DFT results

## tetragonal ZrAu4 (I4/m), +1% equibiaxial strain in (001)
MACE-MPA-0 (machine-learned potential) results
average volume per atom: 18.5 Å³/atom